First-principles data

- a shorted capacitor of polar (Pca21) ZrO2 (111) between Ru(0001) electrodes, 6 cation planes thick, hcp Ru strained to fit the film, abrupt single-domain model, polarization counted from cubic fluorite, with 1/2 O removed and 1/2 N added for each outermost cation at its top interface, polarized toward the top interface: r2SCAN+rVV10 (remark: not checked against measurements) out-of-plane electric field in the film (negative when opposite to the polarization) -1.0 MV/cm